DFT results

Calculations on In/Y co-doped rocksalt AlN with 8.33% In and 8.33% Y on the cation sites (stress-free, one quasi-random Al40In4Y4N48 cell) with r2SCAN+rVV10 yield a mean q_B(Al) of 2.53 e, a mean q_B(Y) of 1.98 e, a mean q_B(In) of 1.70 e and a mean q_B(N) of -2.41 e.
With r2SCAN meta-GGA, we obtain for Mn replacing Si (Mn_Si) in Si2N2O (space group Cmc21, No. 36) (net spin 4 μB at charge -1 and 5 μB at charge -2) (remark: this method missed its lab check) a (-/2-) thermodynamic transition level above the valence band edge of 3.45 eV and a (-/2-) thermodynamic transition level below the conduction band edge of 2.18 eV.
With DD-PBE0 on HSE06 geometries, we obtain for Sc replacing Al (Sc_Al) in α-Al2O3 (space group R-3c, No. 167) (charge +1, spin 1/2, about C1 symmetry, nucleus: Sc with 6 O at 1.98 to 2.12 Å, part of the defect, 4.29 Å from the atom with the most spin) (remark: transition-metal guests' couplings missed their lab check) an isotropic ⁴⁵Sc hyperfine coupling constant A_iso of 4.71 MHz and a ⁴⁵Sc dipolar hyperfine coupling constant T (A_∥ = a_iso + 2T) of 1.53 MHz.
With ωB97M-V//ωB97X-D3(BJ), we obtain for an intermediate of the gas-phase abstraction MoO2Br2 + GeH3 → MoO2Br + GeH3Br (doublet, with both the old and the new bonds, off the path) (remark: not checked against measurements) an enthalpy minus the summed enthalpies of the isolated reactants, all at 298 K of -79.6 kJ/mol.